DFT results

| compound | symmetry | system | theory | remark | result |
|---|---|---|---|---|---|
| rhombohedral Zr2VFe3 | #166 | - | r²SCAN | doubtful | density of states N(E) averaged over approximately E_F ± 0.4 eV 0.779 states/eV per atom; spin polarization ratio near the Fermi energy 19.64 %; largest single-site spin moment (m_max) 2.447 μB |
| hexagonal La5Sn3O | #193 | oxygen-site carbon, 1 in 4 | r2SCAN+D3(BJ) | - | density of states N(E) averaged over approximately E_F ± 0.4 eV 0.516 states/eV per atom |
| orthorhombic Cd4SSe2Te | #28 | cadmium-site aluminum (next to 1 S, 1 Se and 2 Te), 1 in 16 | BLYP | - | computed widest gap in the density of states around E_F 0.608 eV; computed energy gap between occupied and unoccupied states 0.000 eV |
| tetragonal MgAg12Sn3 | #123 | neutral vacant silver site (site 1 of 5), 32-atom cell, from the pure elements | GGA-PBEsol | - | ΔE_f 1.20 eV |